formula & space group & case & method & remark & result & lab value \\
\hline
SiSSe & Pc & - & DFT-PBEsol & doubtful: it includes the strain energy of another functional's geometry & E_form -0.52 eV/atom & - \\
L12 Zn3Ti & - & neutral Ti_Zn, supercell of 32 atoms, under titanium-rich conditions & DFT-PBEsol & - & E_f 0.05 eV & - \\
TiAl2GaO6 & R3 & - & DFT-PBE & - & largest atomic spin magnetic moment 0.773 Bohr magnetons & - \\
PbSeO3 & P21/m & (001) surface, 6.4 Å film & DFT-PBE & - & surface formation energy 0.08 J/m² & - \\
PbGeSi4N8 & Pm & - & GFN1-xTB (tight binding) & - & electron band mass 1.53 m0 & - \\
ReSnS4 & P-6m2 & Br_S (next to 3 Re), on 1 of 16 sublattice sites & PBE+D3(BJ) & - & a-axis length 3.430 Å; c lattice constant 11.78 Å; average distance from the dopant site to its 3 nearest neighbors 2.739 Å; volume change per atom 1.955 % & - \\
ordered In0.25Ga0.75N & P-43m & - & DFT-PBE & - & shear modulus (VRH average) 84.74 GPa; modulus of elasticity (Hill average) 215.3 GPa; formation energy referenced to the F-43m phases of InN and GaN 41.89 meV per atom; Poisson's ratio (Hill) 0.271; Vickers hardness (empirical model) 12.80 GPa; vL (polycrystal) 6.601 km/s & - \\
Cd6MgHg5S6Te6 & P31m & - & PET-OMat-S+D3(BJ) (machine-learned potential) & - & speed of sound (shear waves, polycrystal) 1.424 km/s; Debye temperature ΘD from the average sound velocity 154.2 K & - \\
alpha-tungsten silicide (1 1 0) surface & - & film thickness 11.4 Å & DFT-PBE & - & E_vac − EF 4.30 eV & WSi2 (I4/mmm): work function = 4.62 eV \\
Zn2CdMgO4 & P3m1 & Ni_Zn (site 1 of 2), on 1 of 8 sublattice sites & DFT-PBEsol & - & a-axis length 3.317 Å; c lattice constant 10.78 Å; average distance from the dopant site to its 4 nearest neighbors 1.954 Å; volume change per atom -0.294 % & - \\
SnSiGe2O8 & P2 & - & SevenNet-l3i5 (machine-learned potential) & - & compression modulus 211 GPa & - \\
GaSe & - & sheet & DFT (r2SCAN) & - & electron affinity 3.47 eV & - \\